| Formula | Symmetry | System | Theory | Remark | Result |
|---|---|---|---|---|---|
| dissociation of adsorbed Al(CH₃CH(CH₂)CH₃)F₂ into adsorbed Al(CH₃CH(CH₂)CH₃)F and F on Al/Ir-terminated IrAl(110) | - | - | r²SCAN+rVV10//rev-vdW-DF2 | the same calculation in rev-vdW-DF2 missed its lab check | Ea from the adsorbed reactant 0.85 eV; energy of the activated complex relative to the reactant in the gas phase -1.63 eV |
| β-Si₃N₄(0001) functionalized with NH₂ at 6.0/nm² and NH at 6.0/nm² | - | band of the antisymmetric N-H stretch of weakly hydrogen-bonded NH2 bonded to Si (one mode per cell) at the reacting site after the step N-H* + HfCp(NMe2)3 → N-Hf(C5H5)(NMe2)2* + HNMe2, supercell cross-section 1.5 nm² | r²SCAN+rVV10 | such values missed their lab check in r2SCAN+rVV10; the product may have lower forms | band position (harmonic approximation) 3599 cm-1; harmonic vibrational frequency upon H-to-D isotopic substitution 2653 cm-1 |
| isolated neutral Cd–Pt atom pair | - | lowest-lying state found, measured from the free-atom dissociation limit | scalar-relativistic LDA | not checked against measurements | potential energy of interaction with the atoms 0.4 Å apart 8244.4 eV; potential energy of interaction with the atoms 0.45 Å apart 5724.2 eV; potential energy of interaction with the atoms 0.5 Å apart 4099.8 eV; potential energy of interaction with the atoms 0.6 Å apart 2253.2 eV; potential energy of interaction with the atoms 0.7 Å apart 1290.8 eV; potential energy of interaction with the atoms 0.8 Å apart 756.1 eV |
| hydroxylated (1̄11) surface of monoclinic HfO₂ with 2.3 terminal and 2.3 bridging OH groups per nm² | - | surface O atom (bonded to 3 Hf, and to Hf of the adsorbate; 1.3 Å below the adsorbate-free surface's top heavy atom) beside the adsorbed product of the step O-Hf(NMe2)3* → O-HfH(NMe2)2* + MeN=CH2 (earlier: Hf(NMe2)4 binds at O-H and loses NMe2 as HNMe2), adsorption density 0.76 nm⁻² | HSE06 ΔSCF on r²SCAN+rVV10 geometries | its lab check passed, but had no case like this; the product may have lower forms | O 1s binding energy (referenced to the vacuum level of the adsorbate-free surface, calibrated to one measured line) 535.23 eV; ΔBE(O 1s) vs. the substrate peak 0.03 eV |
| third intermediate in the aqueous cleavage of the Si-N bond of Si(NH2)(OH)2-NHSiH3 (a cluster model of silicon nitride) by water | - | 3 further explicit waters, in pure water, associative path; at this point: adduct | ωB97M-V/SMD//B3LYP-D4 | - | Si(central)–N(leaving) Wiberg index 0.35; IAO partial charge of the central Si 1.81 e; leaving N atom charge (IAO) -0.94 e |
| AlN(101̄0) slab with a single H adsorbed on every top-layer N and a single NH₂ on every top-layer Al | - | band of the scissor of NH2 bonded to Al (6 modes per cell), supercell cross-section 0.9 nm² | rev-vdW-DF2 | not checked against measurements | IIR per cell (E ⊥ surface) 97 km/mol |
| bare Cu(111) | - | reaction tBuCOOH → C5H9O2* + H* (by C-H scission; tBuCOOH = pivalic acid), 0.88 nm² cell, gas at 10 Pa | transition-state theory on optB88-vdW//r²SCAN+rVV10 | r2SCAN+rVV10 missed its lab check on sticking probabilities; with estimated vibrations | common logarithm of the forward reaction rate coefficient (per second, from the adsorbed state) at 250 °C -2.4 |
| diamond cubic elemental silicon | Fd3̄m, cubic | platinum at a substitutional site (PtSi), most favourable atomic arrangement for each defect charge | DD-r²SCAN | the spin is unsure | lowest principal elastic dipole moment at charge 0 (positive sign: defect expands the lattice) -6.2 eV; middle principal value of the elastic dipole tensor Pij at q = 0 (positive = expands the crystal) -5.9 eV; largest principal value of the elastic dipole tensor in charge state 0 (positive for lattice expansion) 8.3 eV |